Computed values

According to N12-SX, NbMoSeTe₃ [P3m1] (+1.5% biaxial strain in the (0001) plane) has a maximum local spin moment of 0.357 μ_B.

At the PET-OMAD-S (machine-learned potential) level, Nb₅VSn₂ [P-4m2] (remark: doubtful: the cell is unstable against strain in DFT) shows a polycrystalline shear modulus in the Voigt-Reuss-Hill approximation of 47.40 GPa, a polycrystalline Young's modulus (Hill) of 129.0 GPa, a second-order elastic constant C11 of 236.4 GPa, a second-order elastic constant C12 of 117.7 GPa, a second-order elastic constant C13 of 106.0 GPa and a second-order elastic constant C33 of 253.3 GPa.

According to HSE12, Nb2MnRu [Fm-3m] has a Poisson's ratio (Voigt–Reuss–Hill average) of 0.296, an isotropic aggregate V_P of 6.567 km s⁻¹, a transverse wave speed c_T in a polycrystalline solid of 3.535 km s⁻¹ and an elastic Debye temperature θ_D of 477.5 K.

According to r2SCAN+rVV10, Ba2Pd3P [Pmm2] has a density of states within about 0.2 eV of the Fermi energy of 0.489 states/eV per atom.

At the optB88-vdW level, Ba₄Zn [I4/m] shows a density of states within about 0.2 eV of the Fermi energy of 1.174 states/eV per atom.

According to r2SCAN+rVV10, NbNi₂ [Fd-3m] has a calculated electronic band gap of 0.00 eV.

According to PET-OMAD-S (machine-learned potential), Sr3Al2As4 [C2/m] has a ΔH_f of -0.92 eV per atom.

At the EAM (force field) level, ZrTiMoPd [F-43m] shows a polycrystalline shear modulus in the Voigt-Reuss-Hill approximation of 38.31 GPa, a polycrystalline Young's modulus (Hill) of 106.5 GPa, a second-order elastic constant C11 of 177.9 GPa, a second-order elastic constant C12 of 152.5 GPa, a second-order elastic constant C44 of 76.89 GPa and a Poisson's ratio (Voigt–Reuss–Hill average) of 0.390.

According to r2SCAN+D3(BJ), aluminum monoselenide [R3m] (remark: without LO-TO splitting) has a highest optical phonon frequency at Γ of 465 cm-1.

According to GGA-PBEsol, NbZrC [P3m1] has an average volume per atom of 15.0 Å³/atom.

At the PET-OMAD-S (machine-learned potential) level, NaLiBeS₂ [Ima2] shows a maximum zone-centre vibrational frequency of the computational cell of 602.9 cm-1.

According to GGA-PBEsol, Rb2TiF6 [Fm-3m] has an average volume per atom of 17.5 Å³/atom.

According to SevenNet-0 (machine-learned potential), Cd₃ZnSe₄ [R3m] has a ΔH_f of -0.64 eV per atom.

At the v2-sregTM level, HfAg [P4/nmm] shows a density of states within about 0.4 eV of the Fermi energy of 0.512 states/eV per atom.

According to HISS, K₂TeS₂ [Cmc2₁] has a lowest zone-center optical phonon frequency (negative if imaginary) of 53.84 cm-1.

At the HSE level, Ta₆CN₂ [P312] shows a calculated electronic band gap of 0.00 eV.

According to r²SCAN, CsRbBr₂ [P-6m2] has an a-axis length of 4.875 angstrom, a c of 8.718 angstrom, a D_calc of 3.500 g cm⁻³, a mean NN distance of 3.530 angstrom and a mean separation ⟨d⟩ between bromine and its 6 closest neighbors of 3.561 angstrom.

According to GGA-PBEsol, Pb₃HgTe₄ [C2/m] has an average volume per atom of 31.8 Å³/atom.

According to r2SCAN+SOC, YFe₂GeSi [I4mm] (remark: doubtful: the cells may be in different spin or electronic states, so their differences needn't come from the stated change) has a maximum local spin moment of 0.899 μ_B and a largest magnitude of the atomic orbital moment μ_L of 0.015 μ_B.

According to vdW-DF-cx, CaMg₃Se₄ [Cm] (-3.6% uniaxial strain along [010]) has a strain energy per atom of 4.262 meV/atom and an applied uniaxial stress (σ > 0 for tension) of -1.343 GPa.

At the r²SCAN level, Sr₂K₂NiO₂Te₂ [I4/mmm] (remark: not the ground state; without LO-TO splitting) shows a highest optical phonon frequency at Γ of 336 cm-1.

According to PET-MAD-S 1.6 (machine-learned potential), BeAl₂Te₃Se [P1] (-1.5% uniaxial strain along [100]) has an average volume per atom of 27.3 Å³/atom.

At the HSE level, RuIn₃ [P4₂/mnm] (+2.4% biaxial strain in the (110) plane, other dimensions held) shows a calculated smallest direct gap of 0.964 eV.

At the MS0 level, CaAuZn2 [R3m] shows a ΔH_f of -0.46 eV per atom.